HSE06 run on AuRhO2 [P63/mmc] finished: computed direct band gap = 2.55 eV
HSE06 run on In3AlSe4 [R3m] finished: computed direct band gap = 1.42 eV
HSE06+D3 run on YScCCl₂ [P3m1, trigonal] finished: computed direct band gap = 1.83 eV, crystal density = 3.75 g cm⁻³
HSE06 run on Rb₃TlF₆ [I4/mmm, tetragonal] finished: computed direct band gap = 5.87 eV
HSE06 run on AgInS2 [R-3m] finished: computed direct band gap = 0.86 eV; vs lab value: AgInS2 (chalcopyrite, I-42d): band gap 1.9 eV (298 K, low-temperature form)
r2SCAN run on CsNbMoO₆ [Ima2, orthorhombic] finished: computed direct band gap = 3.07 eV
HSE06 run on Pb₂SnGeTe₄ [Cmmm, orthorhombic] finished: computed direct band gap = 0.64 eV
HSE06 run on Sb₂PoTe₂ [P-3m1, trigonal] finished: computed direct band gap = 0.29 eV
r²SCAN+rVV10 run on Cs2As4O7 [Imm2] finished: computed direct band gap = 4.15 eV
HSE06 run on antifluorite Rb₂O finished: computed direct band gap = 3.50 eV
HSE06 run on Cu₃TaTe₃Se [R3m, rhombohedral] finished: computed direct band gap = 2.43 eV
HSE06 run on Cs₂HgCl₄ [Pnma, orthorhombic] finished: computed direct band gap = 4.23 eV
HSE06 run on AgMgF₅ [P2₁/m, monoclinic] finished: computed direct band gap = 3.56 eV
HSE06 run on Ta2O3Cl4 [Pnma] finished: computed direct band gap = 4.15 eV
HSE06 run on RbAuSe [Cmcm] finished: computed direct band gap = 2.99 eV
r2SCAN run on BaScO₂(OH) [Pm, monoclinic] finished: computed direct band gap = 3.95 eV
PBEsol run on RbTaOCl₄ [P4, tetragonal] finished: computed direct band gap = 3.19 eV, computed band gap including spin-orbit coupling = 2.96 eV
HSE06 run on Cr4TaN5 [P-6m2] finished: computed direct band gap = 0.50 eV
HSE06 run on LuCuSe₂ [P3m1, trigonal] finished: computed direct band gap = 2.43 eV
HSE06 run on In₄Te₄SeS [Pc, monoclinic] finished: computed direct band gap = 1.80 eV, computed band gap including spin-orbit coupling = 1.62 eV
HSE06 run on InGaSe₂ [P6₃mc, hexagonal] finished: computed direct band gap = 1.23 eV
HSE06 run on Bi2AlSe4Br [C2/m] finished: computed direct band gap = 2.01 eV
HSE06 run on LiC₅O₄N₂H₃·H₂O [P1, triclinic] finished: computed direct band gap = 4.17 eV
HSE06 run on Ga6Ge2SiS3 [I-42d] finished: computed direct band gap = 1.81 eV